PdRh2LaB (P4/mmm, no. 123) | r2SCAN | real permittivity ε′ at 633 nm: 14 | imaginary part of the relative permittivity at 633 nm: 27
In4Rh5Y (P4/mmm, no. 123) | r2SCAN | real permittivity ε′ at 633 nm: 0.54 | imaginary part of the relative permittivity at 633 nm: 16